{"compound": "α-aluminium oxide", "space_group": "R-3c", "system": "Zr atom occupying an Al lattice site (Zr_Al), charge 0, spin 1/2, about C1 symmetry", "method": "hybrid DFT (HSE06)", "net spin on all the Al atoms [electrons]": 0.04, "net spin on all the O atoms [electrons]": 0.26, "net spin on all the Zr atoms [electrons]": 0.70}